Computed values

Formula & Space group & Case & Method & Remark & Harmonic mean of the directional hole effective masses [m₀] \\
\hline
Se2S & P21, #4 & -1.2% biaxial strain parallel to (001) & MN15-L & - & 1.143 \\
C10H8N2S2 & P21/c & at 4 GPa & r²SCAN+D3(BJ)-ATM & - & 1.191 \\
ordered Ba0.5Sr0.5Zr0.5Ti0.5O3 & F-43m, #216 & - & GLLB-SC & doubtful & 1.417 \\
ordered LaCd0.5Zn0.5BiO & P-4m2, #115 & - & DFT (PBEsol) & doubtful: the gap is so narrow that the bands may be inverted & 0.185 \\